Calculated properties

formula, symmetry, case, method, calculated band gap [eV], experiment
CdO, Pm-3n, "(111) surface, 5.4 Å film", PBEsol, 1.21, bulk CdO (phase not stated): band gap 0.84 eV (low-temperature data where available)
tetragonal Zr2MoGe2, P4/mbm, -, optB86b-vdW, 0.00, -
monoclinic SnSi6C (010), Cm, 5.5 Å thick, TM, 0.15, -
tetragonal Ca3Mg4La (110), P4/mmm, 13.8 Å thick, HSE06, 0.00, -